Computed values

| Formula | Space group | System | Theory | O Bader charge (one atom, 1.4 Å from the defect center) [e] | O Bader charge (one atom, 2.1 Å from the defect center) [e] | O Bader charge (one atom, 2.3 Å from the defect center) [e] | O Bader charge (one atom, 2.4 Å from the defect center) [e] | O Bader charge (one atom, 2.5 Å from the defect center) [e] | Hf Bader charge (one atom, 2.6 Å from the defect center) [e] |
|---|---|---|---|---|---|---|---|---|---|
| monoclinic HfO₂ | P2₁/c | Ba_{Hf}–Hᵢ center, charge state -1 | r2SCAN | -1.34 | -1.33 | -1.29 | -1.35 | -1.32 | 2.62 |